First-principles data

With r2SCAN meta-GGA, we obtain for the Ir host with Te solute at T = 450 K an intergranular segregation free energy of -1.505 eV, a GB segregation energy at the energetically preferred site of -1.684 eV and a misfit volume ΔV of 5.911 Å³.

Calculations on the Ag host with Ti solute at T = 450 K with r2SCAN meta-GGA yield an intergranular segregation free energy of -0.051 eV, a GB segregation energy at the energetically preferred site of -0.080 eV and a misfit volume ΔV of 0.400 Å³.

With r2SCAN meta-GGA, we obtain for the W host with Au solute at T = 450 K an intergranular segregation free energy of -1.834 eV, a GB segregation energy at the energetically preferred site of -2.138 eV and a misfit volume ΔV of 1.442 Å³.

With r2SCAN meta-GGA, we obtain for Nb dissolved in Co (hcp) at 850 K an intergranular segregation free energy of -0.311 eV, a GB segregation energy at the energetically preferred site of -0.429 eV and a misfit volume ΔV of 7.050 Å³.

With r2SCAN meta-GGA, we obtain for the Mo host with P solute at T = 600 K an intergranular segregation free energy of -1.762 eV, a GB segregation energy at the energetically preferred site of -2.659 eV and a misfit volume ΔV of -4.477 Å³.

Calculations on Ge in Ir at 600 K with r2SCAN meta-GGA yield an intergranular segregation free energy of -0.918 eV, a GB segregation energy at the energetically preferred site of -1.344 eV and a misfit volume ΔV of 0.258 Å³.

Calculations on La in W at 850 K with r2SCAN meta-GGA yield an intergranular segregation free energy of -2.809 eV, a GB segregation energy at the energetically preferred site of -3.476 eV and a misfit volume ΔV of 7.480 Å³.

With r2SCAN meta-GGA, we obtain for the Ag host with Cl solute at T = 900 K an intergranular segregation free energy of -0.466 eV, a GB segregation energy at the energetically preferred site of -0.677 eV and a misfit volume ΔV of 6.503 Å³.

With r2SCAN meta-GGA, we obtain for the Al host with Mn solute at T = 900 K an intergranular segregation free energy of -0.109 eV, a GB segregation energy at the energetically preferred site of -0.162 eV and a misfit volume ΔV of -4.150 Å³.

With r2SCAN meta-GGA, we obtain for Ga in Ag at 900 K an intergranular segregation free energy of -0.215 eV, a GB segregation energy at the energetically preferred site of -0.350 eV and a misfit volume ΔV of -1.507 Å³.

Calculations on W in Ti at 650 K with r2SCAN meta-GGA yield an intergranular segregation free energy of -0.400 eV, a GB segregation energy at the energetically preferred site of -0.592 eV and a misfit volume ΔV of -2.365 Å³.

With r2SCAN meta-GGA, we obtain for Ir in Cu at 750 K an intergranular segregation free energy of -0.123 eV, a GB segregation energy at the energetically preferred site of -0.261 eV and a misfit volume ΔV of 3.794 Å³.

With r2SCAN meta-GGA, we obtain for the Ni host with Ti solute at T = 900 K an intergranular segregation free energy of -0.399 eV, a GB segregation energy at the energetically preferred site of -0.504 eV and a misfit volume ΔV of 3.915 Å³.

Calculations on Cd in Pd at 650 K with r2SCAN meta-GGA yield an intergranular segregation free energy of -0.120 eV, a GB segregation energy at the energetically preferred site of -0.278 eV and a misfit volume ΔV of 3.515 Å³.

With r2SCAN meta-GGA, we obtain for the Mo host with Na solute at T = 550 K an intergranular segregation free energy of -1.030 eV, a GB segregation energy at the energetically preferred site of -1.190 eV and a misfit volume ΔV of 1.361 Å³.

Calculations on the Cu host with Br solute at T = 750 K with r2SCAN meta-GGA yield an intergranular segregation free energy of -1.093 eV, a GB segregation energy at the energetically preferred site of -1.353 eV and a misfit volume ΔV of 11.779 Å³.

Calculations on Br in Ag at 650 K with r2SCAN meta-GGA yield an intergranular segregation free energy of -0.498 eV, a GB segregation energy at the energetically preferred site of -0.695 eV and a misfit volume ΔV of 10.691 Å³.

With r2SCAN meta-GGA, we obtain for the Al host with H solute at T = 800 K an intergranular segregation free energy of -0.174 eV, a GB segregation energy at the energetically preferred site of -0.359 eV and a misfit volume ΔV of 4.234 Å³.

With r2SCAN meta-GGA, we obtain for the Ru host with Mo solute at T = 900 K an intergranular segregation free energy of -0.131 eV, a GB segregation energy at the energetically preferred site of -0.124 eV and a misfit volume ΔV of 1.902 Å³.

Calculations on the Mo host with In solute at T = 750 K with r2SCAN meta-GGA yield an intergranular segregation free energy of -0.892 eV, a GB segregation energy at the energetically preferred site of -1.208 eV and a misfit volume ΔV of 3.894 Å³.

With r2SCAN meta-GGA, we obtain for Pt in Co at 900 K an intergranular segregation free energy of -0.499 eV, a GB segregation energy at the energetically preferred site of -0.947 eV and a misfit volume ΔV of 5.607 Å³.

With r2SCAN meta-GGA, we obtain for the Ag host with Zr solute at T = 700 K an intergranular segregation free energy of -0.146 eV, a GB segregation energy at the energetically preferred site of -0.243 eV and a misfit volume ΔV of 4.827 Å³.

Calculations on the Mo host with Pd solute at T = 900 K with r2SCAN meta-GGA yield an intergranular segregation free energy of -1.103 eV, a GB segregation energy at the energetically preferred site of -1.634 eV and a misfit volume ΔV of -0.626 Å³.

With r2SCAN meta-GGA, we obtain for the Pd host with F solute at T = 700 K an intergranular segregation free energy of -0.724 eV, a GB segregation energy at the energetically preferred site of -0.946 eV and a misfit volume ΔV of -3.049 Å³.